Calculations on initially bare α-MoO3(010), after adsorbing 7.0 HCl per nm² (1.29 nm² cell) with r2SCAN+rVV10 (remark: a rebuilt layer, which a real surface needn't reach; the slab may be too thin) yield a mean Bader charge before the modification (lifted surface O bonded to 2 H of the added atoms) of -0.96 e and a mean Bader charge after the modification (lifted surface O bonded to 2 H of the added atoms) of -1.24 e.